DFT results

compound	space group	system	experimental value	theory	result
orthorhombic CaZn2Cu3	Cmmm, #65	-	-	revPBE	density of states within about 0.4 eV of the Fermi energy 0.435 states/eV per atom
(110) chalcopyrite copper gallium sulfide surface	-	7.5 Å film	bulk CuGaS2 (chalcopyrite, I-42d): band gap 2.38 eV (298 K)	HSEsol	calculated lowest direct bandgap 2.626 eV